Calculated properties

a neutral Mn atom interacting with a neutral In atom in vacuum (collision: head-on, energy: CM frame, electronic state: lowest found) was studied in scalar-relativistic Hartree-Fock (remark: not checked against measurements), where its distance of closest approach (at 1 eV) equals 2.378 Å, its distance of closest approach (at 3 eV) equals 2.082 Å, its distance of closest approach (at 10 eV) equals 1.737 Å, its distance of closest approach (at 30 eV) equals 1.431 Å, its distance of closest approach (at 100 eV) equals 1.119 Å and its distance of closest approach (at 300 eV) equals 0.845 Å.
a neutral Cl atom interacting with a neutral Cr atom in vacuum (collision: head-on, energy: CM frame, electronic state: lowest found) was studied in scalar-relativistic MP2 (remark: not checked against measurements), where its distance of closest approach (at 1000 eV) equals 0.4708 Å and its distance of closest approach (at 3000 eV) equals 0.3114 Å.
Within scalar-relativistic PBE0, a neutral Ni atom interacting with a neutral Zr atom in vacuum (collision: head-on, energy: CM frame, electronic state: lowest found) (remark: not checked against measurements) is found to have a distance of closest approach (at 1 eV) of 1.659 Å, a distance of closest approach (at 3 eV) of 1.577 Å, a distance of closest approach (at 10 eV) of 1.422 Å, a distance of closest approach (at 30 eV) of 1.236 Å, a distance of closest approach (at 100 eV) of 1.005 Å and a distance of closest approach (at 300 eV) of 0.799 Å.
Within scalar-relativistic MP2, an isolated pair of neutral Tc and Au atoms (lowest electronic state found, head-on collision, by centre-of-mass energy) (remark: not checked against measurements) is found to have a distance of closest approach (at 1 eV) of 1.984 Å, a distance of closest approach (at 3 eV) of 1.890 Å, a distance of closest approach (at 10 eV) of 1.703 Å, a distance of closest approach (at 30 eV) of 1.472 Å and a distance of closest approach (at 100 eV) of 1.205 Å.
an isolated pair of neutral S and Cs atoms (lowest electronic state found, head-on collision, by centre-of-mass energy) was studied in scalar-relativistic Hartree-Fock (remark: not checked against measurements), where its distance of closest approach (at 1 eV) equals 2.211 Å, its distance of closest approach (at 3 eV) equals 2.049 Å, its distance of closest approach (at 10 eV) equals 1.763 Å, its distance of closest approach (at 30 eV) equals 1.469 Å, its distance of closest approach (at 100 eV) equals 1.154 Å and its distance of closest approach (at 300 eV) equals 0.853 Å.
a neutral Mo atom interacting with a neutral Sn atom in vacuum (collision: head-on, energy: CM frame, electronic state: lowest found) was studied in scalar-relativistic PBE0 (remark: not checked against measurements), where its distance of closest approach (at 1 eV) equals 2.075 Å, its distance of closest approach (at 3 eV) equals 1.955 Å, its distance of closest approach (at 10 eV) equals 1.750 Å, its distance of closest approach (at 30 eV) equals 1.513 Å, its distance of closest approach (at 100 eV) equals 1.212 Å and its distance of closest approach (at 300 eV) equals 0.945 Å.
Within scalar-relativistic PBE0, a neutral K atom interacting with a neutral Tc atom in vacuum (collision: head-on, energy: CM frame, electronic state: lowest found) (remark: not checked against measurements) is found to have a distance of closest approach (at 1 eV) of 2.151 Å, a distance of closest approach (at 3 eV) of 1.868 Å, a distance of closest approach (at 10 eV) of 1.582 Å, a distance of closest approach (at 30 eV) of 1.327 Å, a distance of closest approach (at 100 eV) of 1.038 Å and a distance of closest approach (at 300 eV) of 0.805 Å.
Within scalar-relativistic ωB97M-V, a neutral Ti atom interacting with a neutral Br atom in vacuum (collision: head-on, energy: CM frame, electronic state: lowest found) (remark: not checked against measurements) is found to have a distance of closest approach (at 1000 eV) of 0.546 Å and a distance of closest approach (at 3000 eV) of 0.3807 Å.